Simulation summary

Within transition-state theory on r2SCAN+rVV10, the reaction O-[C6H12BO2]* + MoCl5 → O-MoCl4* + [C6H12BO2]Cl at a full inhibitor layer of pinacolborane (bound by HBpin + H* → BC6H12O2* + H2; 2.8 per nm²) on amorphous SiO2 with 4.1×10¹⁴ OH/cm² (surface cell area 1.45 nm², p = 10 Pa) (remark: not checked against measurements; one patch of a glass that a learned potential made; the reference layer relaxed to a lower form; the slab has a lower form; with estimated vibrations) is found to have an Arrhenius activation energy for reaction from the adsorbed state (400 °C) of 2.06 eV, a log10 of the prefactor of the reaction from the adsorbed state in s⁻¹ at 400 °C of 12.2, a log10 of the rate constant from the adsorbed state in s⁻¹ at 400 °C of -3.2, a decadic logarithm of the reverse reaction rate constant, k in s⁻¹, at 400 °C of 7.2 and a log10 of the reaction probability per impingement at T = 400 °C of -16.2.